Computed values

Within GGA-PBEsol, IrNiSi4 (#166) (under 2 GPa pressure) is found to have a lattice constant a of 3.903 Å, a lattice constant c of 19.15 Å, a density of 7.165 g/cm³ and a mean distance to the nearest neighbour of 2.353 Å. WMoO5 (#12) (C2/m configuration, 86% heteroatomic pairs) was studied in GGA-PBE, where its theoretical band gap equals 0.00 eV. ScTaFe3Pt3 (P-4m2) was studied in PET-OMat-S (machine-learned potential), where its bulk modulus equals 118 GPa. manganese(II) selenide (#166) was studied in SCAN, where its largest spin moment on one atom equals 4.344 μB.